Formula  Space group  Method  Calculated minimum direct band gap [eV]  Calculated fundamental gap including spin–orbit effects [eV]  Calculated lowest direct bandgap including spin-orbit interaction [eV]
Tl4I3F  Immm, no. 71  HSE06  2.22  1.96  1.96